Calculations on Sr₂Np₂O₇ [P2₁/m, monoclinic] with r2SCAN+U yield a ΔEf of -3.38 eV per atom. Calculations on U₃NiRu₂Al₃ [P6̄2m, hexagonal] with r2SCAN yield a ΔEf of -0.47 eV per atom. Calculations on CaAl₄Si₂O₁₀(OH)₂ [Cc, monoclinic] with r2SCAN yield a ΔEf of -2.96 eV per atom. In experiments on it, the formation enthalpy is -1489.8 kcal/mol (margarite). With r2SCAN, we obtain for Rb₅CuO₂(CO₃) [Pmm2, orthorhombic] a ΔEf of -1.47 eV per atom. With r2SCAN, we obtain for Y₃NiCu₃ [C2/m, monoclinic] a ΔEf of -0.26 eV per atom. With r2SCAN+rVV10, we obtain for La4Bi2Sb [I-42d] a ΔEf of -1.20 eV per atom. Calculations on NiMnIO₆ [C2/c, monoclinic] with r2SCAN+U yield a ΔEf of -1.00 eV per atom. With r2SCAN, we obtain for LiTi₄S₈ [C2/m, monoclinic] a ΔEf of -1.56 eV per atom. With r2SCAN+U+rVV10, we obtain for LiTl₃Mn₂Cl₈ [P3̄m1, trigonal] a ΔEf of -1.44 eV per atom. With r2SCAN, we obtain for Pd17Se15 [Pm-3m] a ΔEf of -0.38 eV per atom. Calculations on Na2MgHfS4 [P2/m] with r2SCAN yield a ΔEf of -1.70 eV per atom. Calculations on Cs2AcScTe4 [P2/m] with r2SCAN+rVV10 yield a ΔEf of -1.58 eV per atom. Calculations on Cs₂LiPuI₅ [Cmc2₁, orthorhombic] with r2SCAN+U yield a ΔEf of -1.60 eV per atom. With r2SCAN, we obtain for K₂YbMoO₄(PO₄) [Ibca, orthorhombic] a ΔEf of -2.67 eV per atom. With r2SCAN+rVV10, we obtain for RbPaSnS₄ [Imma, orthorhombic] a ΔEf of -1.34 eV per atom. With r2SCAN, we obtain for MgPd₄Sn₃ [I4/mmm, tetragonal] a ΔEf of -0.49 eV per atom. Calculations on BaSr₂InO [P4/mmm, tetragonal] with r2SCAN+rVV10 yield a ΔEf of -1.46 eV per atom. With r2SCAN+rVV10, we obtain for KAuPaTe3 [Cmcm] a ΔEf of -0.96 eV per atom. With r2SCAN, we obtain for Sc₂CoGaSe [P4/nmm, tetragonal] a ΔEf of -1.03 eV per atom. Calculations on Ca₂YbSe₃ [P3̄m1, trigonal] with r2SCAN+rVV10 yield a ΔEf of -2.32 eV per atom. Calculations on CoNi2InN [P4/mmm] with r2SCAN yield a ΔEf of -0.07 eV per atom. With r2SCAN, we obtain for ordered Ba₀.₂₅Sr₀.₅Ca₀.₂₅ [Pmmm, orthorhombic] a ΔEf of 0.02 eV per atom. Calculations on Sb₃Te₂S₂ [C2/m, monoclinic] with r2SCAN+rVV10 yield a ΔEf of -0.09 eV per atom. Calculations on Pm(OH)3 [P63/m] with r2SCAN yield a ΔEf of -2.08 eV per atom. With r2SCAN, we obtain for MgTiIn [Pmmn, orthorhombic] a ΔEf of -0.13 eV per atom. With r2SCAN+rVV10, we obtain for C₈H₈Br₂N₂OSTe [P1̄, triclinic] a ΔEf of -0.01 eV per atom. With r2SCAN+U, we obtain for KGaUCl₆ [P3̄1c, trigonal] a ΔEf of -1.84 eV per atom. With r2SCAN, we obtain for PbBiIO₆ [P312, trigonal] a ΔEf of -0.77 eV per atom. With r2SCAN+rVV10, we obtain for SrCaNiSi [R3m, rhombohedral] a ΔEf of -0.41 eV per atom. Calculations on VNi₂Pt₈ [C2/m, monoclinic] with r2SCAN yield a ΔEf of -0.24 eV per atom. Calculations on RbTlSe [P3m1, trigonal] with r2SCAN+rVV10 yield a ΔEf of -0.84 eV per atom. With r2SCAN, we obtain for Hf₄GeP₇ [Pm, monoclinic] a ΔEf of -0.96 eV per atom.